First-principles data

Within PBEsol on HSE06 geometries, Si on Ga's site next to a vacancy of Ga in zinc-blende GaAs (F-43m) (charge 0, spin 1, about C1 symmetry, nucleus: As with 1 Si at 2.36 Å and 2 Ga at 2.46 to 2.48 Å, 3.9 Å from the atom with the most spin) (remark: the ground state is unsure; the sign means little, as η is near 1) is found to have an arsenic-75 quadrupolar coupling constant CQ of 60.7 MHz.